First-principles data

the reaction Rh(acac)(cod)(g) + 67/4 O2(g) → Rh(s) + 13 CO2(g) + 19/2 H2O(g), acac: acetylacetonate, cod: 1,5-cyclooctadiene by r²SCAN+rVV10//rev-vdW-DF2 (remark: this method missed its lab check, putting depositions too far uphill) -> electronic reaction energy ΔE_r -68.15 eV, reaction free energy at 200 °C with each gas at 1 bar -70.98 eV, reaction free energy at 300 °C with each gas at 1 bar -71.63 eV, reaction free energy at 400 °C with each gas at 1 bar -72.29 eV
(10-15)[1-210] symmetric tilt GB in hcp Ti by r²SCAN -> minimum Ti-Ti distance 2.49 Å
β-Ga₂O₃ in C2/m, substitutional Hf on the Ga site complexed with substitutional Mg on the Ga site, charge +1, spin 1/2, on the Ga site with 6 O at a mean 2.00 Å and the Ga site with 6 O at a mean 2.00 Å, about C1 symmetry, nucleus: O with 2 Ga at 1.81 to 1.82 Å and 1 Mg at 1.98 Å, 2.89 Å from the atom with the most spin by HSE06 -> p contribution to the site's PAW-sphere spin magnetisation 0.023 electrons
bare silicon (001) surface with a 2×1 reconstruction, band of the Ge-Si stretch of SiH bonded to two Cl and Ge (one mode per cell) at the reacting site after the step SiH2Cl2(g) → SiHCl2* + H* (at the two atoms of one dimer (bare Ge and bare Ge)), in-plane cell area of 2.4 nm² by rev-vdW-DF2 (remark: the product may have lower forms) -> average interatomic distance in the bonds that stretch 2.372 Å
In-Zn-O in the amorphous phase (In:Zn at. ratio 1:2), O atom (bonded to 4 Zn at 1.93 to 2.03 Å), melt-quench model no. 7, without defects by r²SCAN with semicore states (remark: such values missed their lab check; a learned potential made the glass) -> ¹⁷O quadrupole coupling C_Q (eQV_zz/h) -2.67 MHz
Cr_1 on Mg(0001) by r²SCAN+rVV10 (remark: this method missed its lab check on barriers) -> adatom migration barrier for hopping in the most favourable direction 0.003 eV
clean Pt(111), reaction CCTBA → CO* + C11H10Co2O5* (dissociative adsorption), A = 1.07 nm² per surface cell by rev-vdW-DF2//r²SCAN+rVV10 (remark: r2SCAN+rVV10 missed its lab check on barriers; its electronic state is in doubt) -> activation barrier from the adsorbed state 0.27 eV, transition-state energy relative to the separated reactants -2.05 eV, reverse reaction barrier 0.55 eV, effective energy barrier (largest climb from any state to any later state on the path) 0.27 eV
InGaZnO4 in P2/m, Li on Zn's site next to interstitial F, with its cations ordered, net spin 1 μB at charge -1 and 0 μB at charge -2 by DD-r²SCAN (remark: the pair isn't bound at some charges; such values missed their lab check) -> emission linewidth at 0 K for hole capture by the -2 charge state 0.42 eV
gas-phase dissociative electron attachment e⁻ + MoCl4(thf)2 → MoCl3(thf)2 + Cl⁻, thf: tetrahydrofuran by B2GP-PLYP-D3(BJ)//ωB97X-D3(BJ) (remark: not checked against measurements) -> minimum energy thermochemically required for the reaction at 0 K -0.48 eV
alpha-Al2O3 in R-3c, C on Al's site next to Si on Al's site, in its lowest form at each charge by r²SCAN (remark: the supercell may bias an open shell's anisotropy; not checked against measurements) -> gradient of formation energy against tensile biaxial strain, (001) plane, charge +1, p-type limit (E_F at VBM) 344 meV/%, strain sensitivity of the charged-state formation energy at the VBM, q = +1, uniaxial tensile stress along [100], signed per unit tensile strain 121 meV/%
wurtzite AlN with Be on 4.17% of the cation sites and Ge on 4.17% of the cation sites, stress-free, one quasi-random Al44Be2Ge2N48 cell, lowest unconstrained path found for polarization reversal in 48 formula units by HSE06 on r²SCAN+rVV10 geometries (remark: not checked against measurements) -> polarization reversal barrier 89.2 meV per formula unit
NHN(ads) on Ir(100) by RPBE//rev-vdW-DF2 (remark: the same calculation in rev-vdW-DF2 missed its lab check) -> ΔE_form (ref. NH₃(g) and H₂(g)) 1.62 eV